Simulation summary

CoIr2NiSi4 (Pm) was studied in WC, where its computed E_gap equals 0.00 eV.